First-principles data

With DFT (PBEsol), we obtain for ordered W0.5Mo0.5 in No. 67 (-1.6% biaxial strain in the (001) plane) a lowest optical-branch frequency at the BZ center (negative for an imaginary mode) of 102.1 1/cm. Calculations on an ultrathin sheet of platinum disulfide (PtS2) (+4.8% biaxial strain in its plane) with rSCAN yield a lowest optical-branch frequency at the BZ center (negative for an imaginary mode) of 273.2 1/cm. Calculations on Ga2SeS in R3m with PET-MAD-S 1.6+D3(BJ) (machine-learned potential) yield a lowest optical-branch frequency at the BZ center (negative for an imaginary mode) of 65.28 1/cm. With rVV10, we obtain for the zinc tin oxide ZnSnO2 in No. 99 a lowest optical-branch frequency at the BZ center (negative for an imaginary mode) of 143.5 1/cm.